Calculated properties

Calculations on gallium-doped tetragonal Hf0.5Zr0.5O2 (space group P42/nmc) with Ga on 6.25% of its cation sites and compensating vacancies on 1.56% of its O sites (clamped to the polar phase's (111) plane at +1% biaxial strain, in its own lowest orientation, one quasi-random Hf15Zr15Ga2O63 cell) with LDA (remark: the same calculation in r2SCAN+rVV10 missed its lab check; the tetragonal cell is distorted, and is tetragonal only on average) yield a ΔE relative to the polar Pca2_1 film of 4.8 meV per formula unit. Calculations on barium-doped tetragonal ZrO2 (space group P42/nmc) with Ba on 3.12% of its cation sites and compensating vacancies on 1.56% of its O sites (clamped to the polar phase's (001) plane at 0% biaxial strain, in its own lowest orientation, one quasi-random Zr31BaO63 cell) with LDA (remark: the same calculation in r2SCAN+rVV10 missed its lab check) yield a ΔE relative to the polar Pca2_1 film of 23.7 meV per formula unit. With r2SCAN+rVV10, we obtain for Y-substituted m-phase Hf0.5Zr0.5O2 (P21/c) with an Y cation fraction of 6.25% and a compensating O-vacancy fraction of 1.56% (clamped to the polar phase's (111) plane at +3% biaxial strain, in its own lowest orientation, one quasi-random Hf15Zr15Y2O63 cell) (remark: not checked against measurements) a ΔE relative to the polar Pca2_1 film of -35.6 meV per formula unit. With r2SCAN+rVV10, we obtain for P21/c ZrO2 with 6.25% of the cations replaced by Ti (clamped to the polar phase's (001) plane at 0% biaxial strain, in its own lowest orientation, one quasi-random Zr30Ti2O64 cell) (remark: not checked against measurements) a ΔE relative to the polar Pca2_1 film of -31.9 meV per formula unit. Calculations on Hf0.5Zr0.5O2 (Pbcn, SG 60) with titanium at 6.25% of cation sites (clamped to the polar phase's (001) plane at -1% biaxial strain, in its own lowest orientation, one quasi-random Hf15Zr15Ti2O64 cell) with GGA-PBEsol (remark: not checked against measurements) yield a ΔE relative to the polar Pca2_1 film of 56.8 meV per formula unit. With HSE06 on r2SCAN+rVV10 geometries, we obtain for Al:Hf0.5Zr0.5O2 in the antipolar Pbca phase, 6.25 cation% Al, with compensating V_O on 1.56% of O sites (clamped to the polar phase's (001) plane at -2% biaxial strain, in its own lowest orientation, one quasi-random Hf15Zr15Al2O63 cell) (remark: not checked against measurements) a ΔE relative to the polar Pca2_1 film of -22.0 meV per formula unit. With LDA, we obtain for antipolar orthorhombic (Pbca) HfO2 with Si on 6.25% of the cation sites (clamped to the polar phase's (111) plane at -1% biaxial strain, in its own lowest orientation, one quasi-random Hf30Si2O64 cell) (remark: not checked against measurements) a ΔE relative to the polar Pca2_1 film of 0.9 meV per formula unit. Calculations on HfO2 with the antipolar Pbca structure (clamped to the polar phase's (011) plane at -3% biaxial strain, in its own lowest orientation) with GGA-PBEsol (remark: not checked against measurements) yield a ΔE relative to the polar Pca2_1 film of -20.4 meV per formula unit. With r2SCAN+rVV10, we obtain for tetragonal (P42/nmc) HfO2 with Sr on 3.12% of the cation sites and compensating vacancies on 1.56% of the O sites (clamped to the polar phase's (001) plane at -2% biaxial strain, in its own lowest orientation, one quasi-random Hf31SrO63 cell) (remark: this method missed its lab check; the tetragonal cell is distorted, and is tetragonal only on average) a ΔE relative to the polar Pca2_1 film of 49.1 meV per formula unit. With LDA, we obtain for calcium-doped tetragonal Hf0.5Zr0.5O2 (space group P42/nmc) with Ca on 3.12% of its cation sites and compensating vacancies on 1.56% of its O sites (clamped to the polar phase's (001) plane at -2% biaxial strain, in its own lowest orientation, one quasi-random Zr16Hf15CaO63 cell) (remark: the same calculation in r2SCAN+rVV10 missed its lab check) a ΔE relative to the polar Pca2_1 film of 11.8 meV per formula unit. With r2SCAN+rVV10, we obtain for Pca2₁ ZrO2 with 6.25% Gd on cation sites, compensated by vacancies on 1.56% of O sites (clamped to the polar phase's (111) plane at +1% biaxial strain, in its own lowest orientation, one quasi-random Zr30Gd2O63 cell) (remark: not checked against measurements) a ΔE relative to the polar Pca2_1 film of 0.0 meV per formula unit. Calculations on cerium-doped ZrO2 in the polar Pca2_1 phase, Ce on 6.25% of cation sites (clamped to the polar phase's (001) plane at -3% biaxial strain, in its own lowest orientation, one quasi-random Zr30Ce2O64 cell) with r2SCAN+rVV10 (remark: not checked against measurements) yield a ΔE relative to the polar Pca2_1 film of -62.3 meV per formula unit. With HSE06 on r2SCAN+rVV10 geometries, we obtain for Sc-substituted m-phase ZrO2 (P21/c) with a Sc cation fraction of 6.25% and a compensating O-vacancy fraction of 1.56% (clamped to the polar phase's (111) plane at +2% biaxial strain, in its own lowest orientation, one quasi-random Zr30Sc2O63 cell) (remark: not checked against measurements) a ΔE relative to the polar Pca2_1 film of -9.2 meV per formula unit. With r²SCAN, we obtain for Mg:HfO2 in the antipolar Pbca phase, 3.12 cation% Mg, with compensating V_O on 1.56% of O sites (clamped to the polar phase's (111) plane at -2% biaxial strain, in its own lowest orientation, one quasi-random Hf31MgO63 cell) (remark: not checked against measurements) a ΔE relative to the polar Pca2_1 film of -19.9 meV per formula unit. Calculations on HfO2 (Pbcn, SG 60) with titanium at 6.25% of cation sites (clamped to the polar phase's (111) plane at +2% biaxial strain, in its own lowest orientation, one quasi-random Hf30Ti2O64 cell) with LDA (remark: not checked against measurements) yield a ΔE relative to the polar Pca2_1 film of 74.6 meV per formula unit. Calculations on monoclinic (P21/c) ZrO2 with Y on 6.25% of the cation sites and compensating vacancies on 1.56% of the O sites (clamped to the polar phase's (001) plane at -3% biaxial strain, in its own lowest orientation, one quasi-random Zr30Y2O63 cell) with r2SCAN+rVV10 (remark: not checked against measurements) yield a ΔE relative to the polar Pca2_1 film of -8.3 meV per formula unit. With LDA, we obtain for oxygen-deficient tetragonal HfO2 (P42/nmc), 3.12% of O sites vacant with no charge compensation (clamped to the polar phase's (111) plane at -2% biaxial strain, in its own lowest orientation, Hf32O62 cell) (remark: the same calculation in r2SCAN+rVV10 missed its lab check; the tetragonal cell is distorted, and is tetragonal only on average) a ΔE relative to the polar Pca2_1 film of 32.1 meV per formula unit. With r²SCAN, we obtain for antipolar orthorhombic (Pbca) HfO2 with Al on 6.25% of the cation sites and compensating vacancies on 1.56% of the O sites (clamped to the polar phase's (111) plane at -1% biaxial strain, in its own lowest orientation, one quasi-random Hf30Al2O63 cell) (remark: not checked against measurements) a ΔE relative to the polar Pca2_1 film of -0.1 meV per formula unit. With LDA, we obtain for Pca2₁ ZrO2 with 3.12% Ca on cation sites, compensated by vacancies on 1.56% of O sites (clamped to the polar phase's (111) plane at -1% biaxial strain, in its own lowest orientation, one quasi-random Zr31CaO63 cell) (remark: not checked against measurements) a ΔE relative to the polar Pca2_1 film of 0.0 meV per formula unit. Calculations on Pca2₁ ZrO2 with 3.12% Mg on cation sites, compensated by vacancies on 1.56% of O sites (clamped to the polar phase's (001) plane at -3% biaxial strain, in its own lowest orientation, one quasi-random Zr31MgO63 cell) with GGA-PBEsol (remark: not checked against measurements) yield a ΔE relative to the polar Pca2_1 film of -57.6 meV per formula unit. With r²SCAN, we obtain for Pca2₁ HfO2 with 3.12% Ca on cation sites, compensated by vacancies on 1.56% of O sites (clamped to the polar phase's (111) plane at -1% biaxial strain, in its own lowest orientation, one quasi-random Hf31CaO63 cell) (remark: not checked against measurements) a ΔE relative to the polar Pca2_1 film of 0.0 meV per formula unit. With HSE06 on r2SCAN+rVV10 geometries, we obtain for orthorhombic Pca2₁ ZrO2 (clamped to the polar phase's (001) plane at +1% biaxial strain, in its own lowest orientation) (remark: not checked against measurements) a ΔE relative to the polar Pca2_1 film of -5.0 meV per formula unit. Calculations on Al:ZrO2 in the antipolar Pbca phase, 6.25 cation% Al, with compensating V_O on 1.56% of O sites (clamped to the polar phase's (001) plane at -1% biaxial strain, in its own lowest orientation, one quasi-random Zr30Al2O63 cell) with LDA (remark: not checked against measurements) yield a ΔE relative to the polar Pca2_1 film of 1.4 meV per formula unit. Calculations on antipolar o-Hf0.5Zr0.5O2 (Pbca) with Ge substituted at 6.25% of the cation sites (clamped to the polar phase's (111) plane at -1% biaxial strain, in its own lowest orientation, one quasi-random Hf15Zr15Ge2O64 cell) with r²SCAN (remark: not checked against measurements) yield a ΔE relative to the polar Pca2_1 film of 9.4 meV per formula unit.